- amorphous Ga-Zn oxide (Ga:Zn = 2:1), O atom (bonded to 3 Ga; 3.43 Å from the defect) at an O vacancy (charge 0; the missing O was bonded to 2 Ga and 1 Zn; nearest metals Ga at 1.4 Å, Zn at 1.7 Å, Ga at 1.8 Å, Zn at 3.3 Å and Ga at 3.5 Å): HSE06 on r2SCAN geometries (remark: such values missed their lab check; a learned potential made the glass) quadrupole coupling C_Q of ¹⁷O 5.96 MHz
- a-Ga-Zn-O (cation ratio Ga:Zn = 5:1), O atom (of a hydroxyl; neighbours Ga at 1.89 Å (which has 4 O), Ga at 2.10 Å (6 O); H at 0.967 Å; 0.97 Å from the defect) at interstitial H (charge -1; as a hydroxyl; nearest metals Ga at 2.4 Å, Ga at 2.5 Å, Ga at 2.8 Å, Ga at 3.0 Å and Ga at 3.2 Å): LAK on r2SCAN geometries (remark: such values missed their lab check; a learned potential made the glass; metals trap two of the electrons; includes a lasting rearrangement of the glass; the sign means little, as η is near 1) quadrupole coupling C_Q of ¹⁷O 7.17 MHz, field-gradient asymmetry η 0.92